Simulation summary

HSE06 on r²SCAN geometries gives an O atom (bonded to 2 Ga and 1 Zn; 3.26 Å from the defect) at interstitial H (charge -1; as H on metal; nearest metals Ga at 1.5 Å, Ga at 2.7 Å, Ga at 2.8 Å, Ga at 3.2 Å and Zn at 3.3 Å) in underdense amorphous InGaZnO4 of density 5.53 g/cm³ (remark: such values missed their lab check; a learned potential made the glass; usually not the lowest form at this charge; includes a lasting rearrangement of the glass) a ¹⁷O quadrupole coupling constant (C_Q) of 6.11 MHz.

HSE06 on r²SCAN geometries predicts that an O atom (bonded to 1 In and 2 Ga; 3.65 Å from the defect) at an O vacancy (charge +2; the missing O was bonded to 3 Ga; nearest metals Ga at 1.9 Å, Ga at 2.2 Å, Ga at 2.8 Å, Ga at 3.0 Å and Ga at 3.3 Å) in amorphous In-Ga mixed oxide with a molar In-to-Ga ratio of 1:5 (remark: such values missed their lab check; a learned potential made the glass; includes a lasting rearrangement of the glass) has a ¹⁷O quadrupole coupling constant (C_Q) of 5.45 MHz.